Calculated properties

* NH2- and NH-covered beta-phase Si3N4(10-10) (4.5 and 4.5 per nm², respectively), surface N atom (bonded to 2 H and Si, and to Si of the adsorbate; donating an H bond to N; level with the adsorbate-free surface's top heavy atom; one of 2 alike) beside intact adsorbed SiH2Cl2, coverage 0.76 per nm²: r²SCAN ΔSCF on r²SCAN+rVV10 geometries (remark: its lab check passed, but had no case like this) N 1s binding energy (referenced to the vacuum level of the adsorbate-free surface, calibrated to one measured line) 403.41 eV, nitrogen 1s core-electron binding energy shift (ΔCEBE) from the same level in the substrate 2.06 eV, initial-state contribution to the N 1s core-level shift relative to the substrate peak 1.40 eV, ΔBE_final(N 1s) vs. substrate peak 0.66 eV